PBEsol run on SrCrO4 in I41/a, tetragonal, (001)-oriented surface, 9.2 Å thick layer finished: surface formation energy = 0.40 J/m2
r²SCAN run on Ti5ZnGa2 in I4/mmm, tetragonal, (100)-oriented surface, 7.9 Å thick layer finished: surface formation energy = 1.80 J/m2
HSE06 run on TaCu2 in P6/mmm, hexagonal, (11-20)-oriented surface, 6.3 Å thick layer (remark: doubtful: it includes the strain energy of another functional's geometry) finished: surface formation energy = 2.31 J/m2
r²SCAN run on V2W in P63/mmc, (10-10) surface, 4.2 Å film finished: surface formation energy = 3.25 J/m2
PBEsol run on La2Rh2Zn in C2/c, monoclinic, (001)-oriented surface, 11.5 Å thick layer finished: surface formation energy = 1.43 J/m2
PET-OMat-S (machine-learned potential) run on Y2NiGe6 in Amm2, (010) surface, 5.9 Å film finished: surface formation energy = 0.99 J/m2
HSE06 run on NiAu5In4 in C2/m, monoclinic, (010)-oriented surface, 8.0 Å thick layer (remark: doubtful: it includes the strain energy of another functional's geometry) finished: surface formation energy = 0.69 J/m2
HSE06 run on VMo4 in R-3m, rhombohedral, (0001)-oriented surface, 4.5 Å thick layer (remark: doubtful: it includes the strain energy of another functional's geometry) finished: surface formation energy = 3.30 J/m2
optB88-vdW run on Y3PtGa3Sn2 in P-62m, hexagonal, (10-10)-oriented surface, 18.8 Å thick layer (remark: doubtful: it includes the strain energy of another functional's geometry) finished: surface formation energy = 0.78 J/m2
PBEsol+D3(BJ) run on Cd5S3Se2 in Imm2, orthorhombic, (010)-oriented surface, 10.5 Å thick layer (remark: doubtful: it includes the strain energy of another functional's geometry) finished: surface formation energy = 0.56 J/m2
LDA run on Zr2GaN in R3m, (11-20) surface, 4.8 Å film (remark: doubtful: it includes the strain energy of another functional's geometry) finished: surface formation energy = 2.01 J/m2
LDA run on ZrNiAuAl in P-3m1, trigonal, (11-20)-oriented surface, 10.6 Å thick layer (remark: doubtful: it includes the strain energy of another functional's geometry) finished: surface formation energy = 2.13 J/m2